Within DFT-HSE06, the (100) surface of B5P2AsSb2 (C2, no. 5) (t_film = 3.8 Å) (remark: doubtful: it includes the strain energy of another functional's geometry) is found to have a surface energy γ of 1.70 J/m^2.